According to PET-OMAD-S (machine-learned potential), TaMo (space group Fd-3m) has a bulk modulus of 222 GPa.
At the PBEsol level, MgCu₂GeTe₄ (space group I-42m) shows a bulk modulus of 51 GPa.
According to PBEsol, LiAs3O8 (space group C2/m) has a bulk modulus of 38 GPa.
According to PBEsol, ordered CdBr₂.₅Cl₀.₅ (space group C2) has a bulk modulus of 3 GPa.
At the PBEsol level, TaVPd₂Al₂ (space group P-4m2) shows a bulk modulus of 155 GPa.
At the MACE-MPA-0 (machine-learned potential) level, ordered Ba₀.₂₅Ca₀.₇₅Se (space group P6₃/mmc) shows a bulk modulus of 46 GPa.
At the HSE06 level, Ti₂ZnSn (space group I4/mmm) shows a bulk modulus of 118 GPa.
At the PBEsol level, ordered Sr₀.₅Ca₀.₅S (space group R-3m) shows a bulk modulus of 57 GPa.
According to PET-OMAD-S (machine-learned potential), ordered Mg₀.₅Zn₀.₅Se₀.₇₅Te₀.₂₅ (space group Cm) has a bulk modulus of 49 GPa.
According to MACE-MPA-0 (machine-learned potential), V₂InN (space group R-3m) has a bulk modulus of 123 GPa.
At the PBEsol level, ScZr₃O (space group Pm-3m) shows a bulk modulus of 126 GPa.
According to SevenNet-l3i5 (machine-learned potential), TaTiZn₄ (space group Pmmm) has a bulk modulus of 138 GPa.